{"compound": "3C-GaP", "system": "Tc on Ga's site, charge -1, spin 1/2, about C3v symmetry, nucleus: Tc with 4 P at 2.29 to 2.33 Å, part of the defect and with the most spin", "method": "hybrid DFT (HSE06)", "remark": "not checked against measurements", "⁹⁹Tc quadrupole coupling χ = eQV_zz/h [MHz]": 43.6, "η": 0.00}
{"compound": "WSi₂", "space_group": "I4/mmm, #139", "system": "point defect Ga_W", "method": "DFT (r2SCAN)", "remark": "not checked against measurements; may not be converged with the cell's size", "solution energy of Ga relative to bulk Ga and bulk W [eV]": 4.64}
{"compound": "non-crystalline InGaZnO₄ formed by cooling at 270 kelvin per picosecond", "system": "O atom (bonded to 1 In, 1 Ga and 2 Zn; 3.99 Å from the defect) at an O vacancy (charge +2; the missing O was bonded to 1 In, 1 Ga and 1 Zn; nearest metals Zn at 1.9 Å, In at 2.2 Å, Zn at 2.5 Å, Ga at 3.1 Å and Zn at 3.4 Å)", "method": "LAK on r2SCAN geometries", "remark": "such values missed their lab check; a learned potential made the glass; includes a lasting rearrangement of the glass", "¹⁷O C_Q [MHz]": 3.25}
{"compound": "the aqueous cleavage of the Ge-O bond of Ge(OH)F2-OSiH3 (a cluster model of SiGe's oxide) by H3PO4", "system": "3 further explicit waters, etchant at 1 mol/L, associative path", "method": "ωB97M-V/C-PCM//B3LYP-D4", "remark": "this method missed its lab check", "ΔG_RC relative to isolated reactants (T = 25 °C) [kJ/mol]": 8.5, "activation free energy ΔG‡ from the isolated reactants to TS1 at 25 °C (H transfer with formation of the Ge-O bond) [kJ/mol]": 20.8, "Gibbs energy change from the separated reactants to the first intermediate (adduct) at 25 °C [kJ/mol]": -4.0, "Gibbs free energy of TS2 (Ge–O bond formation) relative to the separated reactants at 25 °C [kJ/mol]": 0.2, "Gibbs energy ΔG of the 2nd intermediate (addition complex) relative to the infinitely separated reactants at 25 °C [kJ/mol]": -27.9, "G(INT3, adduct) − G(separated reactants) at 25 °C [kJ/mol]": -17.0}
{"compound": "AlCl₃ adsorbed on the mixed aluminum/rhodium-terminated (110) face of RhAl already covered with 11.9 fluorine atoms per square nanometer", "system": "lateral cell area: 1.01 nm²", "method": "RPBE//rev-vdW-DF2", "remark": "the same calculation in rev-vdW-DF2 missed its lab check on clean surfaces; the surface itself rearranges; the layer rearranges into a lower form than its reference; an adsorbed state may be short-lived; it may split as it lands; may include a further rebuilding of the surface", "ΔE_ads (negative for stable adsorption) [eV]": 0.14}
{"compound": "Ir(111), with a quarter layer of O in fcc hollows (2×2)", "system": "C atom (bonded to 3 H and Al) of intact adsorbed AlMeCl2, coverage 0.98 per nm²", "method": "r2SCAN on r2SCAN+rVV10 geometries", "remark": "at best metastable, as a reacted form is lower", "Bader atomic charge q(C) in the electronic ground state [e]": -0.72, "Bader charge of C with the core hole (hole charge included) [e]": -1.36, "ΔN_Bader of the adsorbate (core-hole state minus ground state, overestimates charge transfer)": 0.27}
{"compound": "adsorbed Os monomer on TiN(111) precovered with one monolayer of O in the positions of the next N atoms", "method": "rev-vdW-DF2", "remark": "the same calculation in r2SCAN+rVV10 missed its lab check on barriers; the adatom is metastable, as it's lower once it enters or rearranges the surface; an idealized termination", "minimum activation energy for surface diffusion by hopping [eV]": 0.911}
{"compound": "extra Rh atom in amorphous SiO₂ with one OH group per six Si", "system": "defect charge +2, E_F at mid-gap, mean over cells (lowest-energy site in each)", "method": "r2SCAN+rVV10 on r2SCAN geometries", "remark": "not checked against measurements; the glass is a bond-switching model", "solution energy referenced to bulk Rh [eV]": 5.23, "formation energy with μ_Rh set to the energy of an isolated Rh atom [eV]": -0.56}
{"compound": "indium zinc oxide (amorphous, 2 In per 1 Zn)", "system": "Zn atom (bonded to 4 O at 1.96 to 2.03 Å), defect-free, melt-quenched sample 8", "method": "HSE06 on r2SCAN geometries", "remark": "such values missed their lab check; a learned potential made the glass", "⁶⁷Zn quadrupole coupling constant (C_Q) [MHz]": 12.1}
{"compound": "non-crystalline Ta₃N₅", "system": "one Ar atom, at one cell's bottleneck, in a ring of 5 Ta and 5 N atoms, centred 0.77 Å from the nearest atom of the undisturbed glass, closest contact Ar to N 2.65 Å", "method": "r2SCAN+rVV10", "remark": "a learned potential made the glass; bonds of the glass change; a lower path may be missing", "hop distance over the barrier [Å]": 3.3, "maximum host-atom displacement between the endpoints of the migration step [Å]": 0.8, "E_m of that single hop from its higher-energy site (coarser settings) [eV]": 0.39, "single-hop migration barrier from the deeper site (coarser settings) [eV]": 1.57}
{"compound": "Si(100)-(2×1):I with one I per dimer atom", "system": "etch step (*Si)2(*SiI)SiI + HF(g) → (*Si)2(*SiI)SiF + HI(g) (HF replacing I), 1.18 nm² slab model", "method": "transition-state theory on r2SCAN+rVV10", "remark": "this method missed its lab check on barriers; includes the strain of a crowded layer", "log base 10 of the number of barrier crossings per second per open site from the gas at 25 °C and 1 Torr": -11.7, "log base 10 of the number of barrier crossings per second per open site from the gas at 250 °C and 1 Torr": -5.5, "log base 10 of the number of barrier crossings per second per open site from the gas at 600 °C and 1 Torr": -2.0, "log10(k/s⁻¹) for barrier crossing from the adsorbed state at 25 °C": -6.6, "log10(k/s⁻¹) for barrier crossing from the adsorbed state at 250 °C": 1.0}
{"compound": "hydroxylated monoclinic HfO2(-111), with 2.3 terminal OH and 2.3 bridging OH per nm²", "system": "reaction O-SiH3* + H2O → O-SiH2(OH)* + H2 (co-reactant's ligand exchange; following O-H* + SiH3(NiPr2) → O-SiH3* + HNiPr2; the grafted Si is bonded to two O of the surface), 1.31 nm² cell", "method": "transition-state theory on RPBE//r2SCAN+rVV10", "remark": "r2SCAN+rVV10 missed its lab check on barriers; a higher saddle may lie on the way; the barrier may be largely the molecule's release from another site", "decadic logarithm of the rate of passage over the barrier (s⁻¹ per empty site) starting from gas at 1 Torr and 300 °C": -0.7, "decadic logarithm of the rate of passage over the barrier (s⁻¹ per empty site) starting from gas at 1 Torr and 400 °C": -0.2, "log10(k/s⁻¹) from the adsorbed state at 100 °C": 0.5, "log10(k/s⁻¹) from the adsorbed state at 200 °C": 3.2, "log10(k/s⁻¹) from the adsorbed state at 300 °C": 5.0, "log10(k/s⁻¹) from the adsorbed state at 400 °C": 6.3}
{"compound": "the aqueous cleavage of the Zr-O bond of ZrF3-OSi(OH)3 (a cluster model of a silicate of Zr) by HF", "system": "3 further explicit waters, etchant at 1 mol/L, a path on which the metal first binds the new group", "method": "ωB97M-V/C-PCM//B3LYP-D4", "remark": "this method missed its lab check; includes the metal's uptake of water; the metal may hold too few waters; forms with a further bridge, which can be much lower, were left out", "G_rel of the product complex (25 °C, reference: infinitely separated reactants) [kJ/mol]": -119.8}
{"compound": "the reaction AlH3* → AlH2* + H* on Al-terminated D023-ZrAl3(110)", "method": "r2SCAN+rVV10//rev-vdW-DF2", "remark": "this method puts whole depositions too far uphill", "surface reaction energy ΔE, each adsorbate in its own cell [eV]": 0.20}
{"compound": "a single Na adatom on Ru(0001), with a full layer of H in fcc hollows", "method": "r2SCAN+rVV10", "remark": "this method missed its lab check on metal adatoms", "E_b of the adatom relative to the free atom (negative = bound) [eV]": -2.250}
{"compound": "gaseous PdCl2(tmeda)", "system": "name: dichloro(tetramethylethylenediamine)palladium", "method": "PBE0-D3(BJ)//ωB97X-D3(BJ)", "remark": "not checked against measurements", "vertical IP [eV]": 8.07, "adiabatic ionization energy (AIE) [eV]": 7.94, "E(neutral) − E(anion) with both at the neutral equilibrium geometry [eV]": 0.36, "adiabatic electron affinity (AEA) [eV]": 1.26, "negative-ion vertical detachment energy [eV]": 2.16}
{"compound": "wurtzite ZnO", "space_group": "P63mc", "system": "Cd on Zn's site, neutral", "method": "PBEsol (partly with r2SCAN force constants) + T-matrix", "remark": "not checked against measurements", "frequency of the lowest phonon-scattering resonance, sharp or broad, determined from scattering phase shifts [THz]": 2.1}
{"compound": "Mo(110)-(2×1)-O (θ = 1/2, 3-fold hollow sites)", "system": "surface Mo atom (bonded to O and 10 Mo, and to N of the adsorbate; 1.1 Å below the adsorbate-free surface's top heavy atom; one of 2 alike) beside reacted Zr(NEtMe)4 (split into C9H24N3Zr (on Mo and O) and C3H8N (on Mo)), adsorbed at a surface density of 0.55 × 10¹⁴ per cm²", "method": "r2SCAN+rVV10", "remark": "other products may be lower", "Mo–O bond length [Å]": 2.13, "minimum bond distance r_min(Mo–Mo) [Å]": 2.54, "longest Mo–Mo bond [Å]": 3.22, "bond length between surface Mo and adsorbate N [Å]": 2.42}
{"compound": "cubic BN", "system": "point defect Moᵢ, neutral charge state", "method": "PBEsol (partly with r2SCAN force constants) + T-matrix and Boltzmann transport", "remark": "the same calculation in r2SCAN missed its lab check; from a small supercell, whose images affect the defect strongly", "lattice thermal conductivity at room temperature for a defect concentration of 1 × 10¹⁷ cm⁻³ [W/(m·K)]": 858, "lattice thermal conductivity at room temperature for a defect concentration of 1 × 10¹⁸ cm⁻³ [W/(m·K)]": 785, "lattice thermal conductivity κ_l (300 K, 1e19 defects/cm³) [W/(m·K)]": 502, "lattice thermal conductivity at room temperature for a defect concentration of 1 × 10²⁰ cm⁻³ [W/(m·K)]": 169}
{"compound": "Al₃Ni₂", "space_group": "P3̄m1, #164", "system": "Hf solute, rich limits from the elemental reference phases or the onset of spontaneous vacancy formation, neglecting secondary compound phases", "method": "PBEsol on r2SCAN geometries", "remark": "the same calculation in r2SCAN missed its lab check; may not be converged with the cell's size; this route is in doubt", "equilibrium E_a for Ni-vacancy-assisted diffusion from the ground-state site, Ni-rich [eV]": 6.63, "equilibrium activation energy Q for diffusion via Ni vacancies in the Al-rich limit, measured from its lowest-energy site [eV]": 2.49}
{"compound": "amorphous oxide with a metal composition of In:Ga:Zn = 1:3:2", "system": "O atom (bonded to 1 In, 1 Ga and 2 Zn; 3.44 Å from the defect) at an O vacancy (charge 0; the missing O was bonded to 1 In and 2 Zn; nearest metals Zn at 1.8 Å, In at 1.8 Å, Zn at 1.8 Å, In at 3.4 Å and In at 3.4 Å)", "method": "DFT (r2SCAN)", "remark": "such values missed their lab check; a learned potential made the glass", "¹⁷O C_Q [MHz]": 2.54, "quadrupole asymmetry parameter η": 0.42}
{"compound": "rutile GeO₂", "system": "Al_Ge-N_O associate, charge +1, spin 1/2, about C1 symmetry, nucleus: Ge with 6 O at 1.82 to 2.03 Å, 2.78 Å from the atom with the most spin", "method": "hybrid DFT (HSE06)", "remark": "this charge is never the stable one; the isotropic part lacks core polarization", "⁷³Ge isotropic HF parameter a [MHz]": -7.33, "⁷³Ge axial hyperfine parameter b (defined by A∥ = a + 2b) [MHz]": -0.87}
{"compound": "HfZrO4", "space_group": "Pc", "system": "Co on Hf's site, polar orthorhombic phase, Hf and Zr in alternate (001) planes, charge +1, spin 1, about C1 symmetry, nucleus: O with 1 Co at 1.85 Å and 2 Zr at 2.09 to 2.21 Å, 1.85 Å from the atom with the most spin", "method": "PBEsol on HSE06 geometries", "remark": "a lower, rearranged state exists; the ground state is unsure; another electronic state than HSE06's", "¹⁷O hyperfine coupling (A_xx + A_yy + A_zz)/3 [MHz]": -5.04, "A_dip(¹⁷O) (A∥ = A_iso + 2A_dip) [MHz]": -7.26, "¹⁷O C_Q [MHz]": -6.48, "N↑ − N↓ in the atom's Voronoi cell [electrons]": 0.063}
{"compound": "intermediate in the gas-phase ligand metathesis TiHBr₃ + BH₃ → TiH₂Br₂ + BH₂Br", "system": "total spin 0, having both the existing and the new bonds", "method": "ωB97M-V//ωB97X-D3(BJ)", "remark": "not checked against measurements", "enthalpy relative to the separated reactants at 298 K [kJ/mol]": -89.5}